Computed values

With r2SCAN+rVV10//rev-vdW-DF2, we obtain for the elementary step H$_2$* → 2H* on Ru(10-15) in the presence of 5.9 C$_2$H$_5$* per nm² (1.35 nm² cell) (remark: not checked against measurements; the layer rearranges into a lower form than its reference; it may split as it lands; the search may have missed a lower arrangement of the layer) a ΔE$_{rxn}$ (species adsorbed separately) of -1.01 eV.